DFT results

When the (010) face of MoPt2-type VNi₂ (slab thickness = 8.8 Å) is calculated with GGA-PBE, the work function Φ is 4.51 eV.
We ran GGA-PBEsol on a (010) film of TaWSi4 (about 8 Å thick ({001} on the underlying tetragonal axes)) and found that its work function Φ is 4.30 eV.
When the (110) face of SrCa (space group P4/mmm) (slab thickness = 11.5 Å) is calculated with GGA-PBEsol, the work function Φ is 1.21 eV.
When the (001) face of NiSeS (space group P2₁/c) (slab thickness = 11.4 Å) is calculated with GGA-PBE, the work function Φ is 4.75 eV.